Relaxed structures from a DFT study of Si on Se's site in MgZn3Se4 (P-43m)

They can include metastable forms and reference structures, such as a clean host or a free molecule. Learned potentials proposed many of the starting structures, and made any amorphous part.

A periodic cell (Mg6Se23SiZn18, charge -2), relaxed in r2SCAN with forces of up to 0.14 eV/Å left:
48
Lattice="-5.7376 -5.7376 5.7376 -5.7376 5.7376 5.7376 -5.7376 0 -11.4751" pbc="T T T"
Zn -8.577 0.011 -8.619
Se -9.977 -1.43 -7.231
Se -7.214 1.502 -7.224
Mg -5.729 0.024 -5.802
Mg -11.457 -0.028 -5.726
Zn -8.589 2.853 -5.733
Zn -8.705 -2.958 -5.619
Si -10.038 -4.293 -4.309
Se -7.155 -1.413 -4.282
Se -9.994 1.457 -4.265
Zn -11.354 -2.954 -2.984
Zn -5.774 -2.84 -2.851
Zn -8.594 -0.031 -2.86
Zn -2.864 0.007 -2.897
Zn -11.463 2.852 -2.863
Zn -14.34 0.01 -2.837
Se -4.248 -1.464 -1.465
Se -12.942 1.499 -1.475
Se -7.19 1.472 -1.463
Se -7.185 -4.267 -1.447
Se -10.02 -1.407 -1.422
Se -9.982 4.235 -1.449
Zn -8.59 -2.837 -0.04
Mg -17.191 0.01 0.006
Mg -11.525 0.025 0.022
Mg -5.728 -0.002 -0.01
Zn -8.63 2.837 0.01
Se -9.982 -4.267 1.427
Se -4.248 1.466 1.426
Se -12.935 -1.492 1.491
Se -7.2 -1.445 1.475
Se -10.029 1.471 1.507
Se -7.198 4.242 1.464
Zn -11.464 -2.888 2.832
Zn -14.475 0.088 2.756
Zn -5.725 -2.836 2.901
Zn -8.617 -0.001 2.878
Zn -5.712 2.832 2.857
Se -7.221 -4.269 4.238
Se -4.28 4.232 4.25
Se -10.019 -1.471 4.27
Se -7.201 1.457 4.276
Zn -8.566 -2.842 5.735
Mg -11.482 0.01 5.746
Zn -8.615 2.845 5.762
Se -7.225 -1.435 7.222
Se -10.033 1.465 7.231
Se -7.212 4.24 7.188

A periodic cell (Mg6Se23SiZn18), relaxed in r2SCAN:
48
Lattice="-5.7376 -5.7376 5.7376 -5.7376 5.7376 5.7376 -5.7376 0 -11.4751" pbc="T T T"
Se -7.029 -1.306 -10.1
Se -7.16 1.444 -7.198
Zn -8.955 -3.199 -6.261
Mg -11.211 -5.471 -5.783
Mg -11.456 -0.042 -5.751
Mg -5.952 -0.225 -5.689
Zn -8.554 2.845 -5.738
Se -9.97 1.423 -4.293
Se -4.417 1.308 -4.246
Si -9.532 -3.831 -4.062
Se -7.675 -1.917 -4.113
Zn -11.388 2.93 -2.967
Zn -11.363 -2.876 -2.892
Zn -2.895 -0.045 -2.851
Zn -5.769 2.808 -2.847
Zn -5.817 -2.961 -2.688
Zn -8.763 -0.08 -2.735
Se -12.85 1.464 -1.63
Se -15.681 -1.443 -1.457
Se -7.268 1.417 -1.455
Se -4.308 -1.465 -1.422
Se -10.022 4.288 -1.443
Se -10.145 -1.436 -1.269
Se -7.2 -4.329 -1.231
Mg -5.788 -0.004 0.047
Zn -8.636 2.865 0.016
Zn -8.743 -2.927 0.082
Mg -11.606 0.077 0.125
Se -4.274 1.496 1.444
Se -7.313 -1.466 1.468
Se -10.068 1.525 1.537
Se -7.208 4.228 1.516
Se -12.974 -1.507 1.551
Zn -5.795 -2.858 2.768
Zn -2.788 0.066 2.773
Zn -8.649 0.031 2.897
Zn -14.316 0.1 2.889
Zn -5.713 2.864 2.912
Se -4.301 -1.387 4.068
Se -7.187 -4.267 4.232
Se -10.025 -1.496 4.26
Se -7.192 1.467 4.292
Zn -8.598 -2.875 5.7
Zn -8.517 2.948 5.739
Mg -11.4 -0.06 5.846
Se -7.189 -1.516 7.176
Se -9.934 1.515 7.199
Zn -8.555 -0.042 8.534

A periodic cell (Mg6Se23SiZn18, atomic moments summing to 0.9 μB), relaxed in r2SCAN:
48
Lattice="-5.7376 -5.7376 5.7376 -5.7376 5.7376 5.7376 -5.7376 0 -11.4751" pbc="T T T"
Se -7.222 -1.462 -9.986
Zn -8.64 -0.024 -8.571
Se -9.999 -1.524 -7.155
Se -7.282 1.464 -7.168
Mg -5.727 0.023 -5.775
Zn -8.52 -2.975 -5.729
Mg -11.481 -0.028 -5.719
Zn -8.648 2.877 -5.722
Se -7.173 -1.457 -4.289
Se -10.008 1.455 -4.269
Si -9.942 -4.163 -4.176
Zn -11.569 -2.993 -2.936
Zn -5.715 -2.848 -2.88
Zn -8.612 -0.034 -2.873
Zn -2.862 -0.003 -2.876
Zn -5.722 2.843 -2.878
Zn -11.443 2.88 -2.896
Se -7.189 -4.242 -1.481
Se -10.034 -1.506 -1.512
Se -4.261 -1.455 -1.461
Se -12.884 1.457 -1.517
Se -7.211 1.462 -1.487
Se -9.98 4.306 -1.512
Zn -8.619 -2.847 -0.019
Mg -11.435 -0.002 -0.029
Mg -5.741 0.015 0.002
Mg -0.055 0.028 0.017
Zn -8.595 2.879 -0.021
Se -12.895 -1.494 1.427
Se -9.99 -4.274 1.452
Se -7.209 -1.46 1.462
Se -9.996 1.483 1.453
Se -4.276 1.467 1.487
Se -7.196 4.273 1.46
Zn -14.242 -0.011 2.813
Zn -5.744 -2.855 2.875
Zn -8.603 0.01 2.863
Zn -5.738 2.874 2.881
Se -7.227 -4.245 4.268
Se -10.018 -1.462 4.256
Se -7.199 1.464 4.279
Zn -8.632 -2.855 5.746
Mg -11.469 0.012 5.733
Zn -8.603 2.867 5.739
Se -7.254 -1.456 7.219
Se -10.02 1.486 7.211
Zn -8.627 0.015 8.613
Se -10.034 -1.431 10.035

A periodic cell (Mg6Se23SiZn18, charge +2), relaxed in r2SCAN:
48
Lattice="-5.7376 -5.7376 5.7376 -5.7376 5.7376 5.7376 -5.7376 0 -11.4751" pbc="T T T"
Se -6.755 -0.954 -9.673
Zn -8.686 0.199 -8.514
Se -7.502 1.494 -6.875
Zn -8.359 -2.524 -6.071
Mg -11.492 -0.032 -5.66
Mg -5.899 0.088 -5.524
Zn -8.78 2.978 -5.526
Se -12.82 -1.633 -4.195
Se -7.332 -1.519 -4.19
Se -10.136 1.515 -4.149
Si -10.648 -5.299 -3.162
Zn -2.833 0.022 -2.924
Zn -8.719 0.006 -2.822
Zn -11.452 2.85 -2.66
Zn -11.592 -3.152 -2.587
Se -10.064 -1.54 -1.498
Se -4.285 -1.426 -1.549
Se -7.24 1.497 -1.507
Se -13.007 1.425 -1.45
Se -10.137 4.463 -1.346
Zn -8.624 -2.896 -0.083
Mg -11.411 -0.006 -0.029
Mg -5.765 0.017 -0.043
Zn -8.488 2.896 0.045
Se -12.777 -1.564 1.423
Se -7.214 -1.492 1.361
Se -9.976 1.514 1.414
Se -4.259 1.48 1.386
Se -9.967 -4.255 1.476
Se -7.146 4.303 1.475
Zn -14.1 0.037 2.479
Zn -5.749 -2.848 2.745
Zn -8.578 -0.035 2.774
Zn -11.477 2.836 2.831
Zn -5.682 2.857 2.807
Zn -11.371 -2.899 2.934
Se -7.21 -4.179 4.199
Se -4.333 -1.431 4.187
Se -12.965 1.434 4.175
Se -7.136 1.423 4.206
Se -9.952 -1.424 4.264
Zn -8.896 2.56 5.327
Mg -5.817 5.659 5.387
Zn -8.575 -2.809 5.744
Mg -11.479 0.018 5.682
Se -9.944 1.468 7.174
Zn -8.527 -0.088 8.496
Se -9.946 -1.482 9.943

A periodic cell (Mg6Se23SiZn18, charge +2, atomic moments summing to 0.9 μB), relaxed in r2SCAN:
48
Lattice="-5.7376 -5.7376 5.7376 -5.7376 5.7376 5.7376 -5.7376 0 -11.4751" pbc="T T T"
Se -7.385 1.454 -7.118
Zn -8.291 -2.54 -6.108
Mg -11.508 0.004 -5.697
Mg -5.786 0.103 -5.689
Zn -8.706 2.936 -5.69
Se -7.207 -1.476 -4.276
Se -10.039 1.495 -4.253
Se -12.914 -1.523 -4.224
Si -10.408 -5.014 -3.398
Zn -11.584 2.886 -3.01
Zn -8.65 0.008 -2.9
Zn -2.836 0.02 -2.845
Zn -11.61 -2.901 -2.697
Se -10.198 4.657 -1.848
Se -9.967 -1.526 -1.519
Se -4.254 -1.434 -1.504
Se -12.897 1.455 -1.505
Se -7.199 1.482 -1.542
Se -7.063 -4.183 -1.429
Se -15.75 -1.413 -1.449
Mg -11.376 0.001 -0.07
Zn -8.575 -2.85 0.01
Mg -0.121 -0.067 -0.035
Mg -5.73 0.006 -0.035
Zn -8.265 2.624 0.259
Se -12.811 -1.519 1.382
Se -7.182 -1.455 1.446
Se -1.623 -1.472 1.431
Se -4.31 1.506 1.449
Se -9.943 -4.275 1.452
Se -9.977 1.467 1.452
Se -7.155 4.312 1.495
Zn -5.741 -2.897 2.817
Zn -13.821 0.019 2.847
Zn -2.977 0.024 2.837
Zn -11.391 2.916 2.834
Zn -11.367 -2.881 2.863
Zn -8.566 -0.027 2.878
Zn -5.719 2.872 2.912
Se -7.189 -4.23 4.273
Se -9.966 -1.475 4.264
Se -4.34 -1.463 4.261
Se -7.203 1.469 4.271
Mg -11.401 -0.02 5.737
Zn -8.673 2.833 5.673
Zn -8.599 -2.871 5.755
Se -9.986 1.456 7.211
Zn -8.608 -0.018 8.578

A periodic cell (Mg6Se23SiZn18, charge +4), relaxed in r2SCAN:
48
Lattice="-5.7376 -5.7376 5.7376 -5.7376 5.7376 5.7376 -5.7376 0 -11.4751" pbc="T T T"
Se -7.133 -1.352 -9.899
Si -5.621 0.31 -8.877
Se -7.158 1.361 -7.285
Zn -8.261 -2.535 -6.115
Mg -5.713 0.039 -5.548
Zn -8.758 3.09 -5.546
Se -7.217 -1.504 -4.256
Se -9.951 1.445 -4.306
Zn -8.586 0.003 -2.87
Zn -2.813 0.029 -2.869
Zn -11.456 2.713 -2.939
Zn -11.707 -2.539 -2.68
Se -10.154 4.528 -1.719
Se -7.125 -4.207 -1.459
Se -9.936 -1.513 -1.506
Se -15.657 -1.441 -1.505
Se -4.252 -1.409 -1.523
Se -12.886 1.428 -1.489
Se -7.208 1.523 -1.532
Mg -5.747 0.018 -0.058
Zn -8.57 -2.884 0.032
Mg -11.331 0.03 -0.037
Zn -8.264 2.65 0.289
Se -12.791 -1.494 1.401
Se -7.189 -1.439 1.413
Se -4.302 1.532 1.39
Se -9.933 -4.247 1.491
Se -9.954 1.484 1.477
Se -7.125 4.356 1.476
Zn -5.751 -2.837 2.769
Zn -3.127 0.039 2.804
Zn -11.401 2.885 2.836
Zn -5.7 2.906 2.844
Zn -11.348 -2.875 2.898
Zn -8.555 -0.033 2.858
Zn -13.815 -0.274 3.135
Se -7.175 -4.19 4.225
Se -4.315 -1.468 4.248
Se -7.142 1.49 4.213
Se -9.97 -1.426 4.263
Zn -8.764 2.708 5.458
Mg -5.821 5.68 5.51
Zn -8.616 -2.864 5.678
Mg -5.74 0.031 5.718
Mg -11.371 0.057 5.747
Se -7.223 -1.446 7.139
Se -9.925 1.552 7.203
Zn -8.573 0.041 8.528

A periodic cell (Mg6Se23SiZn18, charge -1, atomic moments summing to 0.4 μB), relaxed in r2SCAN:
48
Lattice="-5.7376 -5.7376 5.7376 -5.7376 5.7376 5.7376 -5.7376 0 -11.4751" pbc="T T T"
Se -7.198 -1.453 -9.998
Se -7.25 1.486 -7.19
Mg -5.741 0.01 -5.768
Mg -11.473 -5.662 -5.686
Zn -8.696 -2.958 -5.747
Mg -11.48 -0.013 -5.723
Zn -8.614 2.871 -5.712
Se -7.202 -1.462 -4.301
Se -10.006 1.456 -4.263
Si -9.902 -4.186 -4.181
Zn -11.511 -2.987 -2.997
Zn -5.773 -2.857 -2.866
Zn -8.606 -0.044 -2.867
Zn -2.866 -0.003 -2.868
Zn -5.731 2.831 -2.882
Zn -11.45 2.865 -2.864
Zn -14.36 0.027 -2.845
Se -7.211 -4.279 -1.469
Se -10.048 -1.48 -1.487
Se -4.275 -1.463 -1.46
Se -12.925 1.485 -1.496
Se -7.208 1.451 -1.464
Se -15.765 -1.437 -1.428
Se -9.99 4.234 -1.433
Zn -8.616 -2.86 -0.041
Mg -11.496 -0.008 -0.009
Mg -5.74 0.006 0.013
Zn -8.617 2.833 0.02
Se -9.989 -4.28 1.452
Se -12.918 -1.505 1.481
Se -7.23 -1.455 1.463
Se -10.031 1.458 1.488
Se -4.277 1.492 1.466
Se -7.203 4.259 1.475
Zn -14.431 -0.013 2.784
Zn -5.752 -2.837 2.875
Zn -8.624 0.003 2.878
Zn -2.874 0.018 2.872
Zn -5.729 2.882 2.897
Se -4.278 -1.434 4.239
Se -7.221 -4.249 4.271
Se -10.035 -1.465 4.268
Se -7.213 1.471 4.282
Zn -8.616 -2.835 5.739
Mg -11.489 0.018 5.745
Zn -8.607 2.879 5.756
Se -7.26 -1.43 7.215
Se -10.029 1.489 7.219

A periodic cell (Mg6Se23SiZn18, charge +1, atomic moments summing to 0.5 μB), relaxed in r2SCAN with forces of up to 0.13 eV/Å left:
48
Lattice="-5.7376 -5.7376 5.7376 -5.7376 5.7376 5.7376 -5.7376 0 -11.4751" pbc="T T T"
Se -7.252 -1.438 -9.919
Se -10.062 -1.569 -7.08
Se -7.447 1.426 -7.09
Se -10.146 4.41 -7.042
Mg -5.641 0.099 -5.868
Zn -8.767 2.923 -5.658
Zn -8.482 -2.859 -5.629
Mg -11.591 -5.55 -5.526
Se -6.989 -1.414 -4.344
Se -10.064 1.431 -4.213
Si -9.83 -3.709 -3.7
Zn -12.075 -3.211 -3.158
Zn -8.488 -0.031 -3.001
Zn -2.861 0.001 -2.877
Zn -11.486 2.886 -2.833
Se -9.849 -1.882 -1.905
Se -9.932 4.322 -1.557
Se -4.242 -1.468 -1.482
Se -7.203 1.45 -1.526
Se -12.924 1.455 -1.424
Mg -11.406 -0.184 -0.208
Zn -8.466 -2.952 -0.035
Mg -5.723 0.016 -0.021
Zn -8.58 2.867 -0.048
Se -9.99 1.371 1.311
Se -9.957 -4.236 1.428
Se -12.926 -1.453 1.392
Se -7.197 -1.456 1.439
Se -4.334 1.486 1.536
Se -7.216 4.264 1.464
Zn -11.484 -2.878 2.814
Zn -8.606 0.006 2.831
Zn -11.342 2.838 2.788
Zn -5.787 -2.867 2.89
Zn -3.027 -0.074 2.946
Zn -14.173 0.069 2.869
Zn -5.788 2.914 2.946
Se -10.04 -1.468 4.204
Se -7.255 -4.238 4.307
Se -12.738 1.456 4.27
Se -7.233 1.453 4.292
Zn -8.731 -2.867 5.717
Zn -8.597 2.888 5.749
Mg -11.391 -0.05 5.799
Mg -5.798 -0.033 5.787
Se -7.434 -1.39 7.207
Se -10.023 1.524 7.242
Zn -8.726 0.064 8.714

A periodic cell (Mg6Se23SiZn18, charge +3, atomic moments summing to 0.5 μB), relaxed in r2SCAN:
48
Lattice="-5.7376 -5.7376 5.7376 -5.7376 5.7376 5.7376 -5.7376 0 -11.4751" pbc="T T T"
Se -6.803 -1.01 -9.716
Si -5.03 0.363 -8.884
Se -7.385 1.491 -6.974
Zn -8.307 -2.516 -6.125
Mg -11.469 -0.019 -5.702
Zn -8.711 2.981 -5.596
Mg -5.841 0.087 -5.525
Se -12.829 -1.596 -4.251
Se -7.293 -1.521 -4.227
Se -10.049 1.497 -4.234
Zn -8.674 0.01 -2.855
Zn -2.841 0.039 -2.922
Zn -11.391 2.809 -2.767
Zn -11.588 -2.984 -2.647
Se -4.265 -1.42 -1.554
Se -7.172 -4.225 -1.486
Se -15.645 -1.464 -1.546
Se -10.013 -1.531 -1.507
Se -12.933 1.446 -1.499
Se -7.211 1.499 -1.533
Se -10.076 4.478 -1.433
Mg -5.741 0.019 -0.059
Zn -8.609 -2.865 -0.018
Mg -11.404 0.001 -0.041
Zn -8.354 2.74 0.171
Se -12.847 -1.479 1.436
Se -7.188 -1.46 1.378
Se -9.971 1.486 1.433
Se -4.263 1.505 1.376
Se -9.975 -4.223 1.485
Se -7.139 4.324 1.48
Zn -5.727 -2.84 2.737
Zn -8.549 -0.028 2.804
Zn -11.443 2.857 2.816
Zn -5.671 2.878 2.811
Zn -11.388 -2.837 2.91
Zn -14.033 -0.047 2.854
Zn -2.99 0.204 2.934
Se -7.21 -4.159 4.175
Se -4.307 -1.429 4.18
Se -7.117 1.45 4.205
Se -9.954 -1.406 4.259
Zn -8.861 2.587 5.332
Mg -5.903 5.587 5.305
Zn -8.59 -2.812 5.715
Mg -11.434 0.031 5.717
Se -9.91 1.499 7.176
Zn -8.503 -0.047 8.487

A periodic cell (Mg6Se23SiZn18, charge +4), relaxed in r2SCAN:
48
Lattice="-5.7376 -5.7376 5.7376 -5.7376 5.7376 5.7376 -5.7376 0 -11.4751" pbc="T T T"
Se -7.076 -1.2 -9.824
Si -5.659 0.413 -8.756
Se -7.276 1.377 -7.152
Zn -8.297 -2.536 -6.141
Zn -8.737 3.052 -5.583
Mg -5.792 0.039 -5.483
Se -9.981 1.455 -4.307
Se -7.281 -1.549 -4.242
Zn -8.641 -0.019 -2.863
Zn -2.844 0.041 -2.898
Zn -11.434 2.751 -2.93
Zn -11.576 -2.788 -2.83
Se -10.18 4.59 -1.679
Se -10.004 -1.545 -1.524
Se -15.666 -1.445 -1.515
Se -4.276 -1.399 -1.545
Se -12.896 1.453 -1.523
Se -7.242 1.519 -1.544
Se -7.12 -4.193 -1.438
Mg -11.384 0.017 -0.061
Mg -5.771 0.025 -0.072
Zn -8.613 -2.87 0.006
Zn -8.276 2.631 0.299
Se -12.844 -1.464 1.418
Se -7.214 -1.438 1.387
Se -4.319 1.539 1.366
Se -9.973 -4.228 1.488
Se -9.983 1.464 1.459
Se -7.148 4.351 1.477
Zn -5.77 -2.841 2.729
Zn -8.572 -0.041 2.843
Zn -11.415 2.874 2.82
Zn -5.707 2.904 2.83
Zn -11.388 -2.849 2.896
Zn -3.182 0.109 2.87
Zn -13.832 -0.245 3.163
Se -7.208 -4.176 4.184
Se -4.36 -1.476 4.234
Se -7.149 1.479 4.205
Se -9.989 -1.418 4.263
Zn -8.864 2.632 5.366
Mg -5.907 5.629 5.402
Zn -8.616 -2.844 5.671
Mg -5.772 0.01 5.743
Mg -11.386 0.052 5.762
Se -7.198 -1.514 7.167
Se -9.913 1.539 7.206
Zn -8.547 0.001 8.518

A periodic cell (Mg6Se23SiZn18, charge +4), relaxed in r2SCAN with forces of up to 0.14 eV/Å left:
48
Lattice="-5.7376 -5.7376 5.7376 -5.7376 5.7376 5.7376 -5.7376 0 -11.4751" pbc="T T T"
Se -7.062 1.472 -7.282
Se -10.014 4.294 -7.108
Zn -8.318 -2.39 -5.988
Zn -8.335 2.833 -5.788
Mg -11.419 0.164 -5.692
Mg -5.675 0.081 -5.631
Si -10.405 4.587 -4.707
Se -9.981 1.76 -4.26
Se -12.84 4.285 -4.308
Se -7.21 -1.333 -4.174
Zn -2.91 0.382 -2.916
Zn -5.694 -2.814 -2.835
Zn -8.542 0.241 -2.807
Zn -11.742 -2.386 -2.584
Zn -11.506 2.848 -2.621
Se -7.254 -4.217 -1.524
Se -4.153 -1.361 -1.462
Se -9.94 -1.305 -1.497
Se -7.129 1.604 -1.395
Se -12.999 1.494 -1.339
Se -9.998 4.258 -1.304
Zn -8.557 -2.757 -0.027
Mg -5.711 0.029 0.013
Mg -11.349 0.125 0.077
Zn -8.505 2.903 0.158
Se -10.017 -4.065 1.427
Se -12.815 -1.436 1.447
Se -4.174 1.522 1.395
Se -7.187 -1.4 1.488
Se -9.945 1.565 1.56
Se -7.155 4.409 1.618
Zn -5.666 2.761 2.734
Zn -2.855 0.133 2.837
Zn -5.805 -2.803 2.92
Zn -8.574 0.049 2.881
Zn -11.377 -2.764 2.973
Zn -14.144 -0.292 3.085
Se -4.271 -1.314 4.23
Se -9.94 -1.354 4.327
Se -7.164 1.592 4.289
Se -7.094 -4.259 4.391
Mg -6.998 4.629 4.465
Zn -8.539 -2.794 5.697
Mg -11.487 0.086 5.734
Zn -8.739 2.767 5.781
Se -7.239 -1.294 7.204
Se -10.081 1.538 7.288
Zn -8.622 0.163 8.608

A periodic cell (Mg6Se23SiZn18, charge +3, atomic moments summing to 0.5 μB), relaxed in r2SCAN:
48
Lattice="-5.7376 -5.7376 5.7376 -5.7376 5.7376 5.7376 -5.7376 0 -11.4751" pbc="T T T"
Se -6.954 -1.049 -9.779
Si -5.151 0.36 -9.004
Se -7.422 1.503 -6.971
Zn -8.321 -2.494 -6.11
Mg -11.493 0.005 -5.687
Zn -8.743 3 -5.598
Mg -5.845 0.131 -5.542
Se -12.86 -1.566 -4.243
Se -7.283 -1.488 -4.231
Se -10.065 1.512 -4.221
Zn -2.832 0.042 -2.883
Zn -8.696 0.005 -2.848
Zn -11.472 2.841 -2.835
Zn -11.634 -2.993 -2.67
Se -10.132 4.573 -1.553
Se -10.045 -1.545 -1.518
Se -15.67 -1.438 -1.539
Se -4.277 -1.403 -1.534
Se -12.94 1.472 -1.486
Se -7.23 1.499 -1.524
Se -7.168 -4.177 -1.448
Zn -8.644 -2.834 0.017
Mg -11.413 0.011 -0.046
Mg -5.748 0.031 -0.038
Zn -8.32 2.672 0.243
Se -12.862 -1.468 1.437
Se -7.212 -1.432 1.406
Se -4.29 1.532 1.399
Se -9.975 -4.226 1.51
Se -9.997 1.487 1.457
Se -7.16 4.339 1.477
Zn -5.758 -2.827 2.761
Zn -11.447 2.896 2.826
Zn -5.702 2.907 2.835
Zn -11.405 -2.838 2.907
Zn -8.585 -0.02 2.85
Zn -13.944 -0.13 3.013
Zn -3.035 0.196 2.95
Se -7.202 -4.165 4.214
Se -4.343 -1.424 4.216
Se -7.143 1.469 4.221
Se -9.987 -1.412 4.28
Zn -8.863 2.625 5.371
Zn -8.598 -2.808 5.723
Mg -11.431 0.055 5.739
Se -9.93 1.527 7.197
Zn -8.525 -0.021 8.502
Mg -11.485 0.002 11.172

A periodic cell (Mg6Se23SiZn18, charge +3, atomic moments summing to 0.5 μB), relaxed in r2SCAN:
48
Lattice="-5.7376 -5.7376 5.7376 -5.7376 5.7376 5.7376 -5.7376 0 -11.4751" pbc="T T T"
Se -6.781 -1.005 -9.673
Si -5.018 0.36 -8.823
Se -7.403 1.481 -6.95
Zn -8.34 -2.539 -6.112
Mg -11.494 -0.031 -5.694
Zn -8.738 2.974 -5.581
Mg -5.88 0.054 -5.495
Se -12.843 -1.613 -4.24
Se -7.34 -1.549 -4.204
Se -10.074 1.483 -4.223
Zn -2.861 0.04 -2.933
Zn -8.702 0 -2.838
Zn -11.405 2.778 -2.731
Zn -11.614 -2.976 -2.61
Se -7.192 -4.235 -1.457
Se -15.668 -1.478 -1.539
Se -10.043 -1.53 -1.477
Se -4.282 -1.423 -1.549
Se -12.969 1.423 -1.484
Se -7.239 1.489 -1.521
Se -10.103 4.43 -1.373
Mg -5.767 0.009 -0.051
Zn -8.633 -2.868 0
Mg -11.438 -0.002 -0.01
Zn -8.417 2.773 0.141
Se -7.211 -1.465 1.393
Se -9.994 1.489 1.445
Se -4.266 1.487 1.372
Se -10.01 -4.232 1.486
Se -12.88 -1.488 1.459
Se -7.161 4.304 1.488
Zn -5.738 -2.842 2.739
Zn -8.582 -0.036 2.812
Zn -11.47 2.849 2.834
Zn -5.677 2.859 2.803
Zn -11.417 -2.851 2.921
Zn -14.061 -0.033 2.862
Zn -2.998 0.198 2.947
Se -7.224 -4.168 4.17
Se -4.324 -1.433 4.186
Se -7.137 1.44 4.206
Se -9.976 -1.423 4.268
Zn -8.906 2.552 5.321
Mg -5.989 5.518 5.281
Zn -8.594 -2.824 5.711
Mg -11.454 0.009 5.731
Se -9.933 1.483 7.185
Zn -8.528 -0.066 8.488

A periodic cell (Mg6Se23SiZn18, charge +2), relaxed in r2SCAN:
48
Lattice="-5.7376 -5.7376 5.7376 -5.7376 5.7376 5.7376 -5.7376 0 -11.4751" pbc="T T T"
Se -7.302 1.345 -7.224
Zn -8.299 -2.479 -6.144
Zn -8.633 2.768 -5.834
Mg -11.492 0.004 -5.674
Mg -5.771 0.071 -5.652
Se -7.244 -1.464 -4.271
Se -10.014 1.542 -4.269
Se -12.752 -1.601 -4.149
Zn -5.76 -2.863 -2.902
Zn -8.57 0.117 -2.913
Zn -11.442 2.977 -2.922
Zn -2.881 0.002 -2.849
Si -9.522 -4.827 -2.631
Zn -11.306 -3.042 -2.559
Se -7.419 -4.222 -1.539
Se -4.322 -1.464 -1.479
Se -15.653 -1.4 -1.465
Se -9.871 -1.362 -1.5
Se -12.893 1.499 -1.52
Se -7.199 1.583 -1.502
Se -9.999 4.497 -1.528
Mg -11.29 0.114 -0.099
Mg -5.757 0.069 -0.034
Zn -8.505 2.999 0.009
Zn -8.585 -2.716 0.085
Se -12.534 -1.777 1.08
Se -9.959 1.587 1.44
Se -4.277 1.554 1.407
Se -9.936 -4.249 1.474
Se -7.151 -1.397 1.498
Se -1.515 -1.448 1.457
Zn -14.135 -0.217 1.486
Se -7.161 4.336 1.513
Zn -5.719 -2.912 2.801
Zn -2.974 0.03 2.766
Zn -8.551 0.099 2.86
Zn -5.693 2.893 2.874
Zn -11.304 -2.874 2.961
Se -4.346 -1.429 4.212
Se -7.228 -4.193 4.254
Se -9.942 -1.364 4.277
Se -7.151 1.518 4.291
Mg -5.96 5.567 5.501
Mg -11.544 0.026 5.667
Zn -8.639 2.862 5.694
Zn -8.545 -2.76 5.785
Se -9.996 1.434 7.154
Zn -8.519 -0.028 8.495

A periodic cell (Mg6Se23SiZn18, charge +2), relaxed in r2SCAN:
48
Lattice="-5.7376 -5.7376 5.7376 -5.7376 5.7376 5.7376 -5.7376 0 -11.4751" pbc="T T T"
Se -10.048 -1.596 -7.091
Se -7.473 1.312 -7.09
Mg -5.565 0.167 -5.91
Zn -8.79 2.822 -5.707
Zn -8.525 -2.74 -5.489
Se -6.928 -1.247 -4.367
Se -12.963 -1.533 -4.171
Se -10.082 1.43 -4.214
Si -9.528 -3.325 -3.322
Zn -8.35 0.179 -3.001
Zn -11.842 -3.302 -2.876
Zn -2.901 -0.042 -2.862
Zn -11.575 2.774 -2.824
Se -7.555 -4.176 -1.922
Se -9.731 -1.455 -1.712
Se -4.278 -1.554 -1.495
Se -7.095 1.546 -1.468
Se -10.017 4.154 -1.477
Se -13.057 1.482 -1.366
Mg -11.452 -0.063 -0.2
Mg -5.694 -0.021 -0.043
Zn -8.586 2.791 0.032
Zn -8.544 -2.762 0.053
Se -12.828 -1.63 1.278
Se -9.888 -4.226 1.414
Se -9.999 1.334 1.378
Se -7.121 -1.463 1.484
Se -1.544 -1.518 1.544
Se -4.301 1.448 1.481
Se -7.238 4.261 1.461
Zn -11.383 2.899 2.659
Zn -11.35 -2.891 2.834
Zn -5.742 -2.926 2.917
Zn -3.053 -0.126 2.898
Zn -8.562 -0.007 2.864
Zn -5.764 2.837 2.869
Zn -14.007 -0.634 3.032
Se -7.301 -4.239 4.287
Se -10.016 -1.42 4.251
Se -7.198 1.44 4.292
Se -4.316 4.285 4.287
Mg -6.047 5.525 5.567
Zn -8.625 2.813 5.738
Zn -8.675 -2.83 5.793
Mg -5.776 -0.075 5.777
Mg -11.492 -0.036 5.757
Se -10.055 1.446 7.199
Zn -8.644 0.01 8.636

A periodic cell (Mg6Se23SiZn18, charge +1, atomic moments summing to 0.5 μB), relaxed in r2SCAN:
48
Lattice="-5.7376 -5.7376 5.7376 -5.7376 5.7376 5.7376 -5.7376 0 -11.4751" pbc="T T T"
Se -7.165 1.432 -7.214
Zn -8.896 -3.222 -6.369
Mg -5.985 -0.219 -5.668
Zn -8.563 2.848 -5.75
Se -12.833 4.353 -4.356
Se -12.839 -1.601 -4.326
Se -4.464 1.349 -4.262
Se -9.954 1.412 -4.329
Si -9.402 -3.656 -4.136
Se -7.606 -1.84 -4.074
Zn -11.367 2.9 -3.009
Zn -2.939 -0.02 -2.892
Zn -5.813 2.862 -2.857
Zn -11.339 -2.886 -2.77
Zn -5.77 -2.939 -2.699
Zn -8.733 -0.024 -2.729
Se -12.817 1.418 -1.698
Se -15.649 -1.477 -1.529
Se -7.276 1.468 -1.451
Se -10.077 4.298 -1.454
Se -4.299 -1.458 -1.431
Se -7.214 -4.289 -1.257
Se -10.102 -1.418 -1.269
Mg -5.795 0.006 0.012
Zn -8.654 2.89 0.016
Zn -8.74 -2.922 0.107
Mg -11.601 0.089 0.103
Se -7.302 -1.456 1.447
Se -4.278 1.497 1.412
Se -13.055 -1.415 1.532
Se -10.067 1.525 1.519
Se -7.238 4.248 1.499
Zn -5.767 -2.846 2.722
Zn -2.811 0.071 2.744
Zn -8.645 0.03 2.882
Zn -5.732 2.857 2.859
Zn -14.346 0.092 3.02
Se -4.285 -1.4 4.045
Se -7.216 -4.236 4.164
Se -10.032 -1.485 4.239
Se -7.186 1.462 4.268
Zn -8.61 -2.874 5.675
Mg -5.708 -0.053 5.69
Zn -8.56 2.893 5.714
Mg -11.433 -0.075 5.812
Se -9.944 1.466 7.175
Zn -8.512 -0.084 8.458
Mg -11.486 -0.022 11.224
